Computed values

Crystal & Symmetry & Case & Method & Defect formation energy [eV] \\
\hline
CeRu2P2 & I4/mmm & neutral Ce vacancy (V_Ce), relative to the pure elements, supercell of 25 atoms & MACE-MPA-0 (machine-learned potential) & 3.81 \\